Calculations on PtPdSi2 [Pmc21] with DFT (LDA) yield a cell length a of 3.546 Å, a b-axis lattice constant of 5.946 Å, a unit-cell parameter c of 5.521 Å, a density of 10.20 g/cm³ and a mean nearest-neighbour (NN) spacing of 2.413 Å. With DFT (LDA), we obtain for InGaAsSb [Pmm2] (on the lattice of InAlAsSb) a frequency of the lowest Γ-point optical mode (negative values denote imaginary frequencies) of 47.24 1/cm. Calculations on LaYO3 [P3m1] (external pressure of 10 GPa) with DFT-PBEsol yield a calculated minimum direct band gap of 4.317 eV. Calculations on Pb2ZrNbO6 [R3m] with DFT-PBEsol yield a density of 8.333 g/cm³, a mean nearest-neighbour (NN) spacing of 2.130 Å, a cell length a of 5.777 Å, a unit-cell parameter c of 14.37 Å and a shortest distance between lead and a neighbouring atom of 2.577 Å. Calculations on Mg3Cd5O8 [Pm] with DFT-PBEsol yield a calculated minimum direct band gap of 0.549 eV. Calculations on NiSi [Pmmn] (-2.4% isotropic strain within the (100) plane) with PET-MAD-S 1.6 (machine-learned potential) yield a frequency of the lowest Γ-point optical mode (negative values denote imaginary frequencies) of 189.2 1/cm. With DFT-PBE, we obtain for Ti4AlN3 [P63/mmc] (uniaxial [11-20] strain of -2.4%) a unit-cell parameter c of 23.61 Å, a density of 4.808 g/cm³, a mean nearest-neighbour (NN) spacing of 2.173 Å, a shortest center-to-vertex distance in the Al coordination polyhedron of 2.833 Å, a longest Al bond length in the first coordination shell of 2.989 Å and a mean lateral strain ε_lat of 0.562 %. Experimentally, unstrained Ti4AlN3 (413 MAX phase, P63/mmc) has a density of 4.7 g/cm³. Experimentally, unstrained Ti4AlN3 (hexagonal, P63/mmc) has a = 2.99, c = 23.38 Å (298 K). With DFT-PBE, we obtain for Pb5SSeTe3 [I4mm] an average electron effective mass of 0.21 mₑ. Calculations on MgPbSSe [R3m] with SevenNet-0 (machine-learned potential) yield a c44 of 29.13 GPa, an isotropic Poisson ratio (VRH) of 0.311, a speed of sound (longitudinal, polycrystalline) of 3.948 km/s, a polycrystalline transverse sound velocity of 2.066 km/s and a Debye characteristic temperature from elastic data of 239.1 K. Calculations on a two-dimensional crystal of SnZrS4 with revPBE yield an electron affinity (EA) of 6.10 eV. With DFT (LDA), we obtain for SiGe2C [P3m1] a formation energy per atom of 0.58 eV per atom. Calculations on AuZn2SbO4 [P2/m] with DFT-r2SCAN yield a calculated E_gap of 0.33 eV. With DFT-PBEsol, we obtain for NaLiS2 [P3m1] a volume of 19.1 A^3/atom. With revPBE, we obtain for ZrNbCN [P4mm] a calculated E_gap of 0.00 eV. With PET-OMat-S (machine-learned potential), we obtain for V2Ni [Fm-3m] a frequency of the lowest Γ-point optical mode (negative values denote imaginary frequencies) of 216.6 1/cm. With r2SCAN+D3(BJ), we obtain for orthorhombic perovskite NaSbO3 (relaxed from Pnma) a calculated minimum direct band gap of 2.180 eV. Experimentally, NaSbO3 (ilmenite, R-3) has a band gap of 3.6 eV. With PET-OMAD-S (machine-learned potential), we obtain for Al4PAs2Sb [Pmm2] an arithmetic mean of the Voigt and Reuss shear moduli of 34.53 GPa, a Hill-averaged Young's modulus of 88.10 GPa, an isotropic Poisson ratio (VRH) of 0.276, a Vickers hardness predicted by an empirical model of 5.213 GPa, a speed of sound (longitudinal, polycrystalline) of 5.558 km/s and a polycrystalline transverse sound velocity of 3.092 km/s. With DFT-PBEsol, we obtain for cubic LaAlO3 [Pm-3m] (-1.2% isotropic strain within the (111) plane) a calculated E_gap of 3.43 eV. In the lab, unstrained LaAlO3 (perovskite) shows a band gap of 5.6 eV (d-state bandgap). Calculations on GeSiO4 [Cmmm] (+3% isotropic strain within the (001) plane) with WC yield an elastic strain energy of 19.06 meV per atom and a mean in-plane stress (negative in compression) of 11.08 GPa. With rev-vdW-DF2, we obtain for W2Mo2Se5Te3 [P3m1] (-2% uniaxial strain along [11-20]) (remark: doubtful: the gap is so narrow that the bands may be inverted) a reciprocal of the direction-averaged inverse hole effective mass of 1.750 mₑ. With Stillinger-Weber (force field), we obtain for HgZnS2 [P3m1] (+2% uniaxial strain along [11-20], other dimensions held) an elastic strain energy of 3.541 meV per atom and a uniaxial stress σ (positive in tension) of 2.515 GPa. Calculations on Mo2S3Se [P3m1] (+1.2% uniaxial strain along [1-100]) with DFT (LDA) yield a volume of 17.7 A^3/atom. With PBE+D3, we obtain for a sheet of AlBN2 an electron affinity (EA) of 1.97 eV. With DFT-PBEsol, we obtain for Na [I4/mmm] an electronic density of states near the Fermi level (within about 0.2 eV) of 0.457 states/eV per atom, an average electron speed at the Fermi level of 10.71 10⁵ m/s, an arithmetic mean of the Voigt and Reuss shear moduli of 2.80 GPa, a Hill-averaged Young's modulus of 7.50 GPa, a c11 of 8.73 GPa and a c12 of 7.56 GPa. As measured, Na (bcc, Im-3m) has a shear modulus of 2.53 GPa (298 K) and a Young's modulus of 6.8 GPa. Calculations on Ti3VSi2Ge2 [Pmmm] (external pressure of 8 GPa) with DFT-PBE (remark: without LO-TO splitting) yield a highest-frequency Γ mode without LO–TO splitting of 379 1/cm. With HSE06@PBE, we obtain for YSi2TaO8 [I-4m2] (uniaxial [100] strain of -1%) a calculated E_gap of 5.35 eV. With DFT-PBEsol, we obtain for GaAl7As8 [C2/m] (-1.5% uniaxial strain along [100]) a cell length a of 11.72 Å, a b-axis lattice constant of 7.549 Å, a unit-cell parameter c of 6.531 Å, a density of 4.932 g/cm³, a mean nearest-neighbour (NN) spacing of 2.616 Å and a shortest center-to-vertex distance in the Al coordination polyhedron of 2.607 Å. With DFT-PBE, we obtain for HfZr2CN2 [C2/c] a volume of 12.3 A^3/atom. With DFT-PBEsol, we obtain for Ba2AlTaO6 [P4/mmm] (+2% isotropic strain within the (100) plane) a volume of 13.1 A^3/atom. Calculations on Mg5Cu2O7 [C2/m] with SevenNet-0 (machine-learned potential) yield a frequency of the lowest Γ-point optical mode (negative values denote imaginary frequencies) of 126.2 1/cm. With DFT (LDA), we obtain for Ge8S2Se5Te [Pm] (remark: doubtful: it includes the strain energy of another functional's geometry) a formation energy per atom of -0.21 eV per atom. Calculations on GaAl [Pm-3m] with MACE-MPA-0 (machine-learned potential) yield a volume of 17.7 A^3/atom.